PET-OMAD-S (machine-learned potential) gives ω-Ti (under biaxial strain of +2% in the (10-10) plane) a strain energy E_s of 7.652 meV/atom and a ⟨σ_∥⟩ (tension positive) of 3.614 GPa.
PBEsol predicts that CuGa2 [Amm2] (at 1.5 GPa) has a cell parameter a of 4.000 Å, a unit-cell edge length c of 18.21 Å, an average nearest-neighbor distance of 2.542 Å and an average Ga-site bond length (first coordination sphere) of 2.747 Å.
PBEsol gives rhombohedral LiS2Sc [R-3m] an atomic volume of 17.3 Å³ per atom.
PBEsol gives tetragonal B2Ni2SiY [I4/mmm] an atomic volume of 12.6 Å³ per atom.
PBEsol+D4 gives tetragonal AgKNa2O2 [I4mm] a B_0 of 42 GPa.
PBEsol predicts that rhombohedral C5Ti8 [R-3m] (under biaxial strain of +1% in the (0001) plane) has a strain perpendicular to the (0001) plane of -0.557 %.
PBE predicts that trigonal CdGe2I6 [P-3m1] (remark: doubtful: it includes the strain energy of another functional's geometry) has a formation enthalpy of -0.56 eV atom⁻¹.
r2SCAN gives tetragonal Al2BaCa3Nb2O12 [I4mm] a ρ of 4.816 g/cm^3, an average nearest-neighbor distance of 2.057 Å, a cell parameter a of 5.532 Å, a unit-cell edge length c of 15.54 Å and an average Ca-site bond length (12 nearest neighbors) of 2.765 Å.